{"compound": "famatinite Cu3S4Sb", "space_group": "I-42m", "system": "(001) in-plane biaxial strain of +2%", "method": "PET-OMAD-S (machine-learned potential)", "energy relative to the unstrained cell [meV/atom]": 2.775, "mean in-plane stress, positive in tension [GPa]": 1.227}
{"compound": "Pb2SbTaO6", "space_group": "P4/mmm", "system": "at 8 GPa", "method": "DFT-r2SCAN", "density of states within about 0.2 eV of the Fermi level [states/eV per atom]": 0.206}